Within DFT (PBEsol), ScWN3 (space group Ama2) is found to have an atomic volume of 13 Å3/atom.

Within r2SCAN meta-GGA, Pt3Au6ZnHg2 (space group Cmm2) (-1% biaxial strain in the (100) plane) (remark: without LO-TO splitting) is found to have a maximum zone-center phonon frequency (no LO-TO splitting) of 168 cm-1.

PdK2Se2 (space group Cmc2_1, No. 36) was studied in r2SCAN+D3(BJ)-ATM (remark: doubtful), where its harmonic mean of the directional hole effective masses equals 1.608 m_e.

Within DFT-LDA, In3GaP3As (space group Pmm2) (remark: doubtful: it includes the strain energy of another functional's geometry) is found to have a formation energy of -0.2 eV atom⁻¹.

AlZn2Au (space group I-4m2, No. 119) (on the lattice of CuZn2Al) was studied in r2SCAN meta-GGA, where its mean nearest-neighbor separation equals 2.684 angstrom and its average distance from the Au site to its 12 nearest neighbors equals 2.685 angstrom.

Within mBEEF, ScCdAsSe (space group R3m, No. 160) is found to have a calculated VBM–CBM gap of 2.2 eV.

MoPt4 (space group I4/m) (+1% biaxial strain in the (001) plane, other dimensions held) was studied in SCAN, where its average DOS within approximately ±0.2 eV of the Fermi level equals 0.952 states/eV per atom.

Within PET-OMAD-S (machine-learned potential), Au2BeBr4 (space group I-42m, No. 121) is found to have an atomic volume of 28 Å3/atom.

Within SOGGA11, Zn3YAs3 (space group P6_3/mmc, No. 194) (on the lattice of YZn3P3) is found to have an average DOS within approximately ±0.4 eV of the Fermi level of 0.084 states/eV per atom.

Within SCAN, TaSi2C3 (space group P3m1) (+2% uniaxial strain along [0001], other dimensions held) is found to have a calculated VBM–CBM gap of 0.0 eV.

Ag2SrBaSbAs (space group C2/m, No. 12) was studied in OFR2, where its calculated VBM–CBM gap equals 0.2 eV.

Al2LaMg (space group P4/mmm, No. 123) was studied in rev-vdW-DF2, where its formation energy equals -0.3 eV atom⁻¹.